Simulation summary

Ag2CdSiTe2Se2 in C2; r2SCAN; formation energy -0.3 eV atom⁻¹
Heusler Fe2MnAl in Fm-3m, no spin; r2SCAN; formation energy 0.3 eV atom⁻¹